Calculated properties

When chalcopyrite N2SiZn (P = 4.5 GPa) is calculated with PET-MAD-S 1.6+D3(BJ) (machine-learned potential), the V/N is 9.9 A^3/atom.
We ran DFT-r2SCAN on Ag3Zr2 [P4/nmm] (ε_biax = +2% in the (100) plane, all other strains zero) and found that its electronic DOS in a window of about ±0.2 eV centered on the Fermi energy is 0.605 states/eV per atom, its strain energy is 11.31 meV per atom and its average in-plane stress (tensile positive) is 4.481 GPa.